First-principles data

According to r2SCAN+rVV10, the band of the antisymmetric Hf-Cl stretch of Cl bonded to Hf (one mode per cell) at the reacting site after the step O-H* + HfCl4 → O-HfCl3* + HCl on silicon (100)-(2×1) surface with one OH group and one hydrogen atom per dimer and the groups lined up on one side of the row (computational cell 1.2 nm² in area) (remark: the product may have lower forms; less sure, as it couples to atoms that were held) has a share of the named motion in the band of 77 %.
At the r2SCAN+rVV10 level, the band of the skeletal bend at N bonded to two C and Hf (mixed with the skeletal bend at Hf bonded to five N; 3 modes per cell) at the reacting site after the step N-H* + Hf(NEtMe)4 → N-Hf(NEtMe)3* + HNEtMe on β-Si3N4(0001) with 6.0 NH2 and 6.0 NH per nm² (1.5 nm² cell) (remark: the product may have lower forms) shows a share of the named motion in the band of 38 %.
According to r2SCAN+rVV10, the band of the rock of CH3 bonded to C (mixed with the rock of CH2 bonded to C and N; the 4th highest in wavenumber of 4 such; 2 modes per cell) at the reacting site after the step Hf(NEtMe)4 → Hf(NEtMe)3* + NEtMe* on bare α-quartz SiO2(0001), closed by siloxane bridges (1.4 nm² cell) (remark: the product may have lower forms) has a share of the named motion in the band of 46 %.
According to r2SCAN+rVV10, the band of the Ga-O stretch of OH bonded to Ga (mixed with the antisymmetric Ga-O stretch of OH bonded to two Ga; the 2nd highest in wavenumber of 3 such; 2 modes per cell) on hydroxylated β-Ga2O3(010), with 5.8 terminal OH and 5.8 bridging OH per nm² (1.4 nm² cell) (remark: noisy force constants; less sure, as it couples to atoms that were held) has a share of the named motion in the band of 56 %.
At the r2SCAN+rVV10 level, the band of the bend of OH bonded to two Al (the 4th highest in wavenumber of 4 such; one mode per cell) at the reacting site after the step O-H* + O-HfCl3* → (O)2HfCl2* + HCl (earlier: HfCl4 binds at O-H and loses Cl as HCl) on hydroxylated α-Al2O3(0001) (15.3 bridging OH/nm²) (computational cell 1.4 nm² in area) (remark: the product may have lower forms; less sure, as it couples to atoms that were held) shows a share of the named motion in the band of 70 %.
According to r2SCAN+rVV10, the band of the rock of CH3 bonded to Si (mixed with the Si-O stretch of OH bonded to Si; the highest in wavenumber of 3 such; 4 modes per cell) at the reacting site after the step O-H* + SiMe3(NMe2) → O-SiMe3* + HNMe2 on OH-terminated 4H-SiC(0001) (one OH per surface Si atom) (computational cell 1.0 nm² in area) (remark: an idealized termination; the product may have lower forms) has a share of the named motion in the band of 60 %.
At the r2SCAN+rVV10 level, the band of the skeletal bend at Si bonded to two C, N and O (mixed with the Hf-O stretch of O bonded to Hf and Si; the higher in wavenumber of 2 such; one mode per cell) at the reacting site after the step O-H* + SiMe2(NMe2)2 → O-SiMe2(NMe2)* + HNMe2 on hydroxyl-terminated monoclinic HfO2(-111) with 2.3 terminal and 2.3 bridged OH per nm² (computational cell 1.3 nm² in area) (remark: the product may have lower forms; less sure, as it couples to atoms that were held) shows a share of the named motion in the band of 34 %.
At the r2SCAN+rVV10 level, the band of the rock of NH2 bonded to Al (mixed with the Al-N stretch of NH2 bonded to Al; 6 modes per cell) at the reacting site before the step N-H* + MoO2Cl2 → N-MoO2Cl* + HCl on (10-10) face of AlN whose topmost Al atoms each carry one NH2 and whose topmost N atoms each carry one H (computational cell 0.9 nm² in area) shows a share of the named motion in the band of 68 %.
According to r2SCAN+rVV10, the band of the antisymmetric deformation of CH3 bonded to Si (mixed with the antisymmetric deformation of CH3 bonded to Ru and Si; 2 modes per cell) at the reacting site before the step Cl* + SiMe3* → SiMe3Cl (earlier: SiMe3Cl dissociates at its bond to Cl) on pristine Ru(0001) slab (computational cell 1.0 nm² in area) has a share of the named motion in the band of 75 %.
At the r2SCAN+rVV10 level, the band of the rock of GeH3 bonded to Si (mixed with the motion of the slab's own bonds; 2 modes per cell) at the reacting site after the step GeH4(g) → GeH3* + H* (at the two atoms of one dimer (bare Si and bare Si)) on clean Si0.25Ge0.75(001)-2×1 (computational cell 2.5 nm² in area) (remark: the product may have lower forms) shows a share of the named motion in the band of 69 %.
According to r2SCAN+rVV10, the band of the rock of NH2 bonded to Ga (mixed with the rock of NH3 bonded to Ga; wag of NH2 bonded to Ga; the highest in wavenumber of 3 such; one mode per cell) on GaN(0001) with NH2 and NH3 coadsorbed in a 3:1 ratio and occupying all top-layer Ga sites (computational cell 1.0 nm² in area) (remark: the slab has an unscreened polarization field) has a share of the named motion in the band of 46 %.
According to r2SCAN+rVV10, the band of the rock of CH3 bonded to N (mixed with the antisymmetric deformation of CH3 bonded to N; the highest in wavenumber of 3 such; 3 modes per cell) at the reacting site after the step O-H* + Hf(NMe2)4 → O-Hf(NMe2)3* + HNMe2 on germanium (100)-(2×1) surface with one OH group and one hydrogen atom per dimer and the groups lined up on one side of the row (computational cell 1.3 nm² in area) (remark: the product may have lower forms) has a share of the named motion in the band of 65 %.
According to r2SCAN+rVV10, the band of the rock of CH3 bonded to Si (mixed with the antisymmetric Si-C stretch of CH3 bonded to Si; the 3rd highest in wavenumber of 3 such; 3 modes per cell) at the reacting site after the step Si-H* + SiMe3(NMe2) → Si-SiMe3* + HNMe2 on hydrogen-covered (100) face of Si0.5Ge0.5 (2×1 phase, one H bound to each dimer atom) (computational cell 1.2 nm² in area) (remark: one random arrangement of the alloy; the product may have lower forms) has a share of the named motion in the band of 66 %.
According to r2SCAN+rVV10, the band of the rock of OH2 bonded to Zr (mixed with the wag of OH2 bonded to Zr; bend of OH bonded to two Zr; one mode per cell) on hydroxylated monoclinic ZrO2(-111), with 2.3 terminal OH, 2.3 bridging OH and 2.3 H2O per nm² (1.3 nm² cell) has a share of the named motion in the band of 39 %.
At the r2SCAN+rVV10 level, the band of the rock of CH3 bonded to C (mixed with the C-C stretch of CH3 bonded to C; the 3rd highest in wavenumber of 3 such; 3 modes per cell) at the reacting site after the step AsH2C(CH3)3(g) → AsHC(CH3)3* + H* (at two bonded surface atoms (bare Al and bare As)) on clean AlAs(110) (computational cell 1.4 nm² in area) (remark: the product may have lower forms) shows a share of the named motion in the band of 74 %.